Computed values

DFT-LDA run on tetragonal HfRuTiSi2 (space group I-4m2) finished: cell volume per atom = 15 Å³ per atom
DFT (PBEsol) run on ScAlSi (space group I4/mmm) finished: resistivity ρ at 300 K = 20 micro-ohm cm